{"compound": "adsorbed Ti(N(CH₃)₂)(NH) on the nitrogen/titanium-terminated (100) surface of TiN", "method": "rev-vdW-DF2", "minimum adsorbate–surface Ti–N distance [Å]": 1.89, "shortest bond between an Ti atom of the adsorbate and an Ti atom of the surface [Å]": 2.84, "minimum adsorbate–surface N–Ti distance [Å]": 2.06, "longest Ti-N bond length in the adsorbate [Å]": 2.10, "length of the C–N bond in the adsorbed state [Å]": 1.47}
{"compound": "Ti(NMe2)4 adsorbed on bare AlN(10-10)", "system": "associative (non-dissociative) adsorption at 0.59 nm⁻²", "method": "r2SCAN+rVV10", "remark": "partly dissociated, with a bond stretched by over 18%", "shortest Ti-N bond length between adsorbate and surface [Å]": 2.03, "shortest N-Al bond length between adsorbate and surface [Å]": 1.91, "largest change in Ti-N bond length on adsorption [Å]": 0.395, "largest change in C-N bond length on adsorption [Å]": 0.037, "largest change in C-H bond length on adsorption [Å]": -0.011}
{"compound": "TiCl4 adsorbed on bare cubic TaN(100), distorted", "system": "coverage 0.65 per nm², intact", "method": "rev-vdW-DF2", "remark": "the thin slab distorts; the surface is metastable, as it has a lower form", "shortest Ti-N bond length between adsorbate and surface [Å]": 2.02}
{"compound": "Ti(NMe2)4 adsorbed on amorphous Si3N4 with 4.3 NH2 and 4.3 NH per nm²", "system": "associative (non-dissociative) adsorption at 0.86 nm⁻²", "method": "r2SCAN+rVV10", "remark": "partly dissociated, with a bond stretched by over 18%; one small patch, and a learned potential made the glass; the surface is metastable, as it has a lower form; a bond of the surface opens", "shortest Ti-N bond length between adsorbate and surface [Å]": 2.30, "shortest N-Si bond length between adsorbate and surface [Å]": 1.83, "largest change in Ti-N bond length on adsorption [Å]": 0.425, "largest change in C-N bond length on adsorption [Å]": 0.043, "largest change in C-H bond length on adsorption [Å]": -0.013}